DFT results

HSE06 run on Ga-vacancy defect near the interface of a pseudomorphically strained Al0.25Ga0.75N epilayer on GaN(0001), GaN (0001) Ga-face against Al0.25Ga0.75N, interface 1, 6.2 Å into GaN, site bonded to 4 N (remark: one site in one model; this method missed its lab check) finished: vertical level above valence band of GaN (charge -2 to -3) = 2.91 eV, relaxation energy after the vertical transition (charge -2 to -3) = 0.69 eV, vertical level above valence band of GaN (charge -3 to -2) = 1.70 eV, relaxation energy after the vertical transition (charge -3 to -2) = 0.53 eV, mass-weighted displacement ΔQ between the charge states (-2/-3) = 1.8 amu^½ Å